Calculated properties

Within optB88-vdW//rev-vdW-DF2, Sc(CH3NCH2) adsorbed on Al3Sc(111) exposing both Al and Sc atoms (remark: the same calculation in rev-vdW-DF2 missed its lab check) is found to have a formation energy (against Sc(s), CH4(g), NH3(g) and H2(g)) of 0.99 eV.